Within r²SCAN + Boltzmann transport with a constant mean free path, CuYAs2 (P4/nmm) (structure optimized with r2SCAN) (remark: not checked against measurements) is found to have a Δρ_⊥/ρ_0 (orbital, averaged over three axes, Bλ = 100 T·nm) of 1.2 %, a Δρ_⊥/ρ_0 (orbital, averaged over three axes, Bλ = 1000 T·nm) of 49 %, an orbital Δρ_∥/ρ_0 averaged over three axes at Bℓ = 100 T·nm of 0.39 % and an orbital Δρ_∥/ρ_0 averaged over three axes at Bℓ = 1000 T·nm of 5.2 %.
Ir3HfB4 (P6_3/m) (structure optimized with r2SCAN) was studied in LAK + Boltzmann transport with a constant mean free path (remark: not checked against measurements), where its Δρ_⊥/ρ_0 (orbital, averaged over three axes, Bλ = 100 T·nm) equals 0.81 %, its Δρ_⊥/ρ_0 (orbital, averaged over three axes, Bλ = 1000 T·nm) equals 31 %, its orbital Δρ_∥/ρ_0 averaged over three axes at Bℓ = 100 T·nm equals 0.45 % and its orbital Δρ_∥/ρ_0 averaged over three axes at Bℓ = 1000 T·nm equals 18 %.
jacutingaite (Pt2HgSe3) (structure optimized with r2SCAN) was studied in PBEsol + Boltzmann transport with a constant mean free path (remark: not checked against measurements), where its Δρ_⊥/ρ_0 (orbital, averaged over three axes, Bλ = 100 T·nm) equals 9.1 %, its Δρ_⊥/ρ_0 (orbital, averaged over three axes, Bλ = 1000 T·nm) equals 240 %, its orbital Δρ_∥/ρ_0 averaged over three axes at Bℓ = 100 T·nm equals 3.7 % and its orbital Δρ_∥/ρ_0 averaged over three axes at Bℓ = 1000 T·nm equals 37 %.
Within HSE06 + Boltzmann transport with a constant mean free path, AuLaSb2 (P4/nmm) (structure optimized with r2SCAN) (remark: not checked against measurements; without dispersion, so weakly bound layers or chains may lie too far apart) is found to have a Δρ_⊥/ρ_0 (orbital, averaged over three axes, Bλ = 100 T·nm) of 2.0 %, a Δρ_⊥/ρ_0 (orbital, averaged over three axes, Bλ = 1000 T·nm) of 67 %, an orbital Δρ_∥/ρ_0 averaged over three axes at Bℓ = 100 T·nm of 0.98 % and an orbital Δρ_∥/ρ_0 averaged over three axes at Bℓ = 1000 T·nm of 12 %.
MoSi2-type ZnTi2 (structure optimized with r2SCAN) was studied in HSE06 + Boltzmann transport with a constant mean free path (remark: not checked against measurements), where its Δρ_⊥/ρ_0 (orbital, averaged over three axes, Bλ = 100 T·nm) equals 0.56 %, its Δρ_⊥/ρ_0 (orbital, averaged over three axes, Bλ = 1000 T·nm) equals 24 %, its orbital Δρ_∥/ρ_0 averaged over three axes at Bℓ = 100 T·nm equals 0.18 % and its orbital Δρ_∥/ρ_0 averaged over three axes at Bℓ = 1000 T·nm equals 8.1 %.
Sn4La3 (Cmcm) (structure optimized with r2SCAN, axes chosen so that c > b > a) was studied in HSE06 + Boltzmann transport with a constant mean free path (remark: not checked against measurements), where its Δρ_⊥/ρ_0 (orbital, averaged over three axes, Bλ = 100 T·nm) equals 1.9 %, its Δρ_⊥/ρ_0 (orbital, averaged over three axes, Bλ = 1000 T·nm) equals 45 %, its orbital Δρ_∥/ρ_0 averaged over three axes at Bℓ = 100 T·nm equals 0.74 % and its orbital Δρ_∥/ρ_0 averaged over three axes at Bℓ = 1000 T·nm equals 8.6 %.
Within LAK + Boltzmann transport with a constant mean free path, hcp thallium (structure optimized with r2SCAN) (remark: not checked against measurements) is found to have a Δρ_⊥/ρ_0 (orbital, averaged over three axes, Bλ = 100 T·nm) of 1.5 %, a Δρ_⊥/ρ_0 (orbital, averaged over three axes, Bλ = 1000 T·nm) of 29 %, an orbital Δρ_∥/ρ_0 averaged over three axes at Bℓ = 100 T·nm of 0.68 % and an orbital Δρ_∥/ρ_0 averaged over three axes at Bℓ = 1000 T·nm of 12 %.
α-zirconium (structure optimized with r2SCAN) was studied in HSE06 + Boltzmann transport with a constant mean free path (remark: not checked against measurements), where its Δρ_⊥/ρ_0 (orbital, averaged over three axes, Bλ = 100 T·nm) equals 0.37 %, its Δρ_⊥/ρ_0 (orbital, averaged over three axes, Bλ = 1000 T·nm) equals 22 %, its orbital Δρ_∥/ρ_0 averaged over three axes at Bℓ = 100 T·nm equals 0.10 % and its orbital Δρ_∥/ρ_0 averaged over three axes at Bℓ = 1000 T·nm equals 2.8 %.
1T-titanium ditelluride (P-3m1) (structure optimized with r2SCAN) was studied in PBEsol + Boltzmann transport with a constant mean free path (remark: not checked against measurements; without dispersion, so weakly bound layers or chains may lie too far apart; the lattice has imaginary phonons at 295 K in one or more functionals), where its Δρ_⊥/ρ_0 (orbital, averaged over three axes, Bλ = 100 T·nm) equals 2.3 %, its Δρ_⊥/ρ_0 (orbital, averaged over three axes, Bλ = 1000 T·nm) equals 69 %, its orbital Δρ_∥/ρ_0 averaged over three axes at Bℓ = 100 T·nm equals 0.65 % and its orbital Δρ_∥/ρ_0 averaged over three axes at Bℓ = 1000 T·nm equals 11 %.
CrTa2B2 (P4/mbm) (structure optimized with r2SCAN) was studied in HSE06 + Boltzmann transport with a constant mean free path (remark: not checked against measurements), where its Δρ_⊥/ρ_0 (orbital, averaged over three axes, Bλ = 100 T·nm) equals 1.8 %, its Δρ_⊥/ρ_0 (orbital, averaged over three axes, Bλ = 1000 T·nm) equals 66 %, its orbital Δρ_∥/ρ_0 averaged over three axes at Bℓ = 100 T·nm equals 0.50 % and its orbital Δρ_∥/ρ_0 averaged over three axes at Bℓ = 1000 T·nm equals 9.7 %.
Within HSE06 + Boltzmann transport with a constant mean free path, Ga3Co (P4_2/mnm) (structure optimized with r2SCAN) (remark: not checked against measurements) is found to have a Δρ_⊥/ρ_0 (orbital, averaged over three axes, Bλ = 100 T·nm) of 2.4 %, a Δρ_⊥/ρ_0 (orbital, averaged over three axes, Bλ = 1000 T·nm) of 76 %, an orbital Δρ_∥/ρ_0 averaged over three axes at Bℓ = 100 T·nm of 1.8 % and an orbital Δρ_∥/ρ_0 averaged over three axes at Bℓ = 1000 T·nm of 41 %.
Within r²SCAN + Boltzmann transport with a constant mean free path, Sn2Ni4Ca (I4/mcm) (structure optimized with r2SCAN) (remark: not checked against measurements) is found to have a Δρ_⊥/ρ_0 (orbital, averaged over three axes, Bλ = 100 T·nm) of 3.5 %, a Δρ_⊥/ρ_0 (orbital, averaged over three axes, Bλ = 1000 T·nm) of 57 %, an orbital Δρ_∥/ρ_0 averaged over three axes at Bℓ = 100 T·nm of 1.6 % and an orbital Δρ_∥/ρ_0 averaged over three axes at Bℓ = 1000 T·nm of 26 %.